Calculated properties

* bare Pt(111) surface, reaction HfCpCl3 → Hf(C5H5)Cl2* + Cl* (HfCpCl3 = trichloro(cyclopentadienyl)hafnium), 1.07 nm² surface unit cell, gas-phase pressure of 10 Pa: transition-state theory on r²SCAN+rVV10 (remark: this method missed its lab check on sticking probabilities; its electronic state is in doubt; the product can fall back, so it assumes a further step that takes 1 s) log10(net TOF / s⁻¹) at 150 °C, without competing reactions 2.2, log10(net TOF / s⁻¹) at 250 °C, without competing reactions 1.9, log10(net TOF / s⁻¹) at 350 °C, without competing reactions 1.7, log10(net TOF / s⁻¹) at 450 °C, without competing reactions 0.2
* bare W(110) surface, reaction HfCp(OMe)3 → C8H13HfO3* + H* (by C-H scission; HfCp(OMe)3 = (cyclopentadienyl)trimethoxohafnium) at a full inhibitor layer of bis(dimethylamino)dimethylsilane (bound by SiMe2(NMe2)2 → SiC4H12N* + C2H6N*; 1.3 per nm²), 1.48 nm² surface unit cell, gas-phase pressure of 10 Pa: transition-state theory on optB88-vdW//r²SCAN+rVV10 (remark: not checked against measurements; assumes that the H is carried off; with estimated vibrations) log10(net TOF / s⁻¹) at 150 °C, without competing reactions -13.5, log10(net TOF / s⁻¹) at 250 °C, without competing reactions -12.3, log10(net TOF / s⁻¹) at 350 °C, without competing reactions -11.5
* amorphous SiO2 film surface with an areal OH density of 4.1/nm², reaction PhSH → SPh* + H* (by S-H scission, opening one of the surface's Si-O bonds; PhSH = benzenethiol), 1.45 nm² surface unit cell, gas-phase pressure of 10 Pa: transition-state theory on optB88-vdW//r²SCAN+rVV10 (remark: r2SCAN+rVV10 missed its lab check on sticking probabilities; one patch of a glass that a learned potential made; the product can fall back, so it assumes a further step that takes 1 s; the slab has a lower form; with estimated vibrations) log10(net TOF / s⁻¹) at 150 °C, without competing reactions -16.5, log10(net TOF / s⁻¹) at 250 °C, without competing reactions -16.2, log10(net TOF / s⁻¹) at 350 °C, without competing reactions -16.0, log10(net TOF / s⁻¹) at 450 °C, without competing reactions -15.9
* amorphous Si3N4 with surface densities of 4.3 NH2 and 4.3 NH per nm², reaction N-H* + Hf(MeCp)2Me(OMe) → N-Hf(MeCp)2(OMe)* + CH4 (Hf(MeCp)2Me(OMe) = methoxo(methyl)bis(methylcyclopentadienyl)hafnium) at a full inhibitor layer of acetic acid (bound by AcOH + NH2* → C2H3O2* + NH3; 4.3 per nm²), less one molecule per cell,, 1.16 nm² surface unit cell, gas-phase pressure of 10 Pa: transition-state theory on HSE06-D3(BJ)//r²SCAN+rVV10 (remark: not checked against measurements; a spectator ligand has slipped on or left its metal; its edge-sharing tetrahedra may be unusually reactive; one patch of a glass that a learned potential made; the slab has a lower form; with estimated vibrations) log10(net TOF / s⁻¹) at 150 °C, without competing reactions -18.1, log10(net TOF / s⁻¹) at 250 °C, without competing reactions -15.5, log10(net TOF / s⁻¹) at 350 °C, without competing reactions -13.8
* bare Cu(111) surface, reaction AlMe2(OiPr) → AlMe(OiPr)* + Me* (AlMe2(OiPr) = isopropoxodimethylaluminium) at a full inhibitor layer of acetylacetone (enol) (bound by Hacac → C5H7O2* + ½ H2; 2.7 per nm²), less one molecule per cell,, 1.48 nm² surface unit cell, gas-phase pressure of 10 Pa: transition-state theory on optB88-vdW//r²SCAN+rVV10 (remark: not checked against measurements; a lower path may exist; from a constrained structure, not a true saddle; the inhibitors move aside, over an unknown barrier; the product can fall back, so it assumes a further step that takes 1 s; with estimated vibrations) log10(net TOF / s⁻¹) at 150 °C, without competing reactions -10.3, log10(net TOF / s⁻¹) at 250 °C, without competing reactions -8.3, log10(net TOF / s⁻¹) at 350 °C, without competing reactions -7.2
* bare Ru(0001) surface, reaction Hf(NO3)4 → HfN4O12* (with its ring open) at a full inhibitor layer of acetic acid (bound by AcOH → C2H3O2* + ½ H2; 7.6 per nm²), 1.57 nm² surface unit cell, gas-phase pressure of 10 Pa: transition-state theory on rev-vdW-DF2//r²SCAN+rVV10 (remark: not checked against measurements; a product has no bond to the surface, and might desorb; an inhibitor lifts off the surface, over an unknown barrier; includes a rearrangement of the surface; the adsorbed precursor is ionized, so this holds only at about one per cell; the inhibitors move aside, over an unknown barrier; with estimated vibrations) log10(net TOF / s⁻¹) at 150 °C, without competing reactions 0.2, log10(net TOF / s⁻¹) at 250 °C, without competing reactions -0.2, log10(net TOF / s⁻¹) at 350 °C, without competing reactions -0.5
* TiN(100) (clean surface), reaction pyrrole → NC4H4* + H* (by N-H scission, with the H going to the surface's N), 1.16 nm² surface unit cell, gas-phase pressure of 10 Pa: transition-state theory on rev-vdW-DF2//r²SCAN+rVV10 (remark: this method missed its lab check on sticking probabilities; the product can fall back, so it assumes a further step that takes 1 s) log10(net TOF / s⁻¹) at 150 °C, without competing reactions -8.7, log10(net TOF / s⁻¹) at 250 °C, without competing reactions -9.4, log10(net TOF / s⁻¹) at 350 °C, without competing reactions -9.9, log10(net TOF / s⁻¹) at 450 °C, without competing reactions -10.2
* chlorinated monoclinic HfO2(-111), with 2.3 terminal Cl and 6.9 bridging Cl per nm², reaction Cl* + MoOCl4 → MoOCl5* (bound by one of its O in the place of that Cl), 1.31 nm² cell, gas at 10 Pa: transition-state theory on ωB97M-V//r²SCAN+rVV10 (remark: r2SCAN+rVV10 missed its lab check on sticking probabilities; includes the strain of a crowded layer; the product can fall back, so it assumes a further step that takes 1 s) log10(net TOF / s⁻¹) at 150 °C, without competing reactions -17.7, log10(net TOF / s⁻¹) at 250 °C, without competing reactions -16.9, log10(net TOF / s⁻¹) at 350 °C, without competing reactions -16.4, log10(net TOF / s⁻¹) at 450 °C, without competing reactions -15.9